Calculated properties

a substitutional fluorine impurity (F_O) in amorphous In-Ga-Zn-O of composition In:Ga:Zn = 4:1:1 (O position with first-shell In at 2.11, 2.11, 2.11 Å in the undefected host, E_F at the CB minimum, (1/2)F2 and (1/2)O2 as energy references) was studied in DD-PBE0 (remark: a learned potential made the glass; not checked against measurements; one site in one model; may include the glass's own relaxation), where its E^f (q = +1) equals -0.82 eV and its E^f (q = -1) equals 0.47 eV.

Within DD-PBE0, the O-site N dopant in a-Ga2O3 (O position with first-shell Ga at 1.86, 1.90, 1.92 Å in the undefected host, E_F at the CB minimum, (1/2)N2 and (1/2)O2 as energy references) (remark: a learned potential made the glass; not checked against measurements, and a related check on crystals missed; one site in one model) is found to have an E^f (q = +1) of 6.82 eV and an E^f (q = -1) of 2.87 eV.

Within optB88-vdW//rev-vdW-DF2, MoI2 on Si-terminated tetragonal MoSi2(112) (remark: the same calculation in rev-vdW-DF2 missed its lab check) is found to have a formation energy w.r.t. Mo(s) + HI(g) + H2(g) of -3.41 eV.

N on O's site in amorphous In-Zn oxide (In:Zn = 1:1) (at an O site originally bonded to Zn at 1.97 Å, Zn at 1.98 Å, Zn at 2.02 Å, In at 2.21 Å, Fermi level at the conduction band minimum, against ½N2 and ½O2) was studied in r2SCAN (remark: a learned potential made the glass; not checked against measurements, and a related check on crystals missed; a single hole may be bound too weakly; one site in one model), where its E^f (q = 0) equals 4.57 eV.

CH3C(CH2)(CH3)NH2 adsorbed on Ru(0001) was studied in optB88-vdW//rev-vdW-DF2 (remark: the same calculation in rev-vdW-DF2 missed its lab check), where its energy of formation from CH4(g), NH3(g) and H2(g) equals 1.52 eV.

Within HSE06 (relaxed in HSE06), N on O's site in amorphous In-Ga-Zn oxide (In:Ga:Zn = 1:2:1) (at an O site originally bonded to Ga at 1.88 Å, Ga at 1.93 Å, Ga at 1.98 Å, Fermi level at the conduction band minimum, against ½N2 and ½O2) (remark: a learned potential made the glass; not checked against measurements, and a related check on crystals missed; one site in one model; includes a lasting rearrangement of the glass) is found to have an E^f (q = -1) of 3.42 eV.

Within rev-vdW-DF2, Si2 on Rh(111) (remark: this method missed its lab check; an adsorbate's atoms are at most weakly bonded to each other; some starts fell apart, so it may be short-lived) is found to have a formation energy w.r.t. SiH4(g) + H2(g) of -2.88 eV.

Within r2SCAN+rVV10//rev-vdW-DF2, CH3NC(CH3)(O)NCH3 adsorbed on Cu(111) (remark: the same calculation in rev-vdW-DF2 missed its lab check) is found to have a formation energy (gas-phase reference states: CH4, NH3, H2O, H2) of 5.83 eV.